DFT results

Crystal	Case	Functional	Remark	Result
wurtzite gallium nitride	B-N pair (B_Ga–N_i), charge 0, spin 1/2, about Cs symmetry, nucleus: Ga with 4 N at 1.91 to 1.95 Å, 3.64 Å from the atom with the most spin, mean of 2 alike	r2SCAN on HSE06 geometries	-	CQ(⁶⁹Ga) -10.4 MHz; Voronoi spin population of the atom 0.001 electrons
monoclinic gallium oxide	Si-vacancy pair (Si_Ga–Va_Ga), charge -1, spin 1/2, on the Ga site with 4 O at a mean 1.84 Å and the Ga site with 4 O at a mean 1.84 Å, about Cs symmetry, nucleus: Ga with 4 O at 1.83 to 1.87 Å, 4.14 Å from the atom with the most spin, mean of 2 alike	PBEsol on HSE06 geometries	this charge is never the stable one; the sign means little, as η is near 1	CQ(⁶⁹Ga) 15.5 MHz